| compound | method | high-frequency dielectric constant ε∞ (r2SCAN) |
|---|---|---|
| stannite Cu2ZnSiTe4 | r2SCAN | 11.20 |